Calculated properties

Li2AgVO3 (space group P42/mnm) | DFT-r2SCAN | largest on-site spin moment: 1.330 μ_B
cubic perovskite KMnF3 (space group Pm-3m) | DFT-PBEsol | largest on-site spin moment: 4.468 μ_B; vs observed: ordered moment = 5 μB (perovskite, for Mn)
CaNiV3O10 (space group P-1) | PBE+U | largest on-site spin moment: 1.800 μ_B
La3SnVO8 (space group Cmcm) | DFT-r2SCAN | largest on-site spin moment: 0.000 μ_B